Task: estimate the PET-OMat-S (machine-learned potential) result for Cu2AuAl (Fm-3m).
Answer: minimum optical phonon frequency ω_min at the Γ point (imaginary modes negative) 145.3 cm^-1

Q: What does DFT-PBEsol give for sodium lanthanum titanate (I-42m) (+1.2% isotropic strain within the (001) plane)?
A: The minimum optical phonon frequency ω_min at the Γ point (imaginary modes negative) is -109.0 cm^-1, the orientationally averaged electronic relative permittivity εr,∞ is 6.626, the long-wavelength index of refraction (isotropic average) is 2.574 and the birefringence (ne − no) is 0.046.

Task: estimate the DFT-r2SCAN result for Cd2STe (P3m1).
Answer: minimum optical phonon frequency ω_min at the Γ point (imaginary modes negative) 33.06 cm^-1

Q: What does DFT-PBEsol give for GaAlPSb (Pmm2) (+2% biaxial strain in the (010) plane, other dimensions held)?
A: The minimum optical phonon frequency ω_min at the Γ point (imaginary modes negative) is 76.75 cm^-1.